First-principles data

Q: What does r2SCAN+rVV10 give for La<sub>6</sub>SiSe<sub>3</sub>S<sub>2</sub> [C2/m]?
A: The mean Bader basin volume (La) is 23.3 Å³, the mean Bader basin volume (Si) is 34.0 Å³, the mean Bader basin volume (Se) is 33.2 Å³ and the mean Bader basin volume (S) is 29.0 Å³.

Q: What does DFT (r2SCAN) give for LaNiAs [I4<sub>1</sub>md]?
A: The mean interband ε2 from 800 to 2500 nm is 20.

Task: estimate the DFT (r2SCAN) result for Sc2VRh5B2 [P4/mbm] (remark: metallic, and in good metals electrons carry most of the heat).
Answer: bulk over shear modulus 2.21, longitudinal sound speed 6.33 km/s, transverse sound speed 3.36 km/s, mean sound speed 3.76 km/s, Debye temperature 473 K and minimum lattice thermal conductivity 1.3 W/(m K)

Task: estimate the r2SCAN+rVV10 result for TlAg<sub>2</sub>CaCl<sub>8</sub> [P2/m].
Answer: electron mass (along b) 0.93 m_e and electron mass (along [101]) 16 m_e